Within LDA, a substitutional germanium impurity at the aluminum site in hexagonal Mg6ZnAl intermetallic [P-6m2, hexagonal] (substitution level 1/6) is found to have a N(E) within ~0.4 eV of EF of 0.353 states/eV per atom.